Calculated properties

## MgMnC2O6 [R-3, no. 148], under biaxial strain of -1.5% in the (10-10) plane, other dimensions fixed
r²SCAN+rVV10 results
maximum local spin moment: 4.435 Bohr magnetons

## Sc2NbVO7 [Cm, no. 8]
TPSS results
maximum local spin moment: 1.615 Bohr magnetons

## ZrMnCoGe [F-43m, no. 216], fixed TiMnCoGe cell
DFT-r2SCAN results
maximum local spin moment: 0.000 Bohr magnetons

## cobalt hexafluorozirconate [R-3, no. 148]
DFT-HSE06 results
maximum local spin moment: 2.758 Bohr magnetons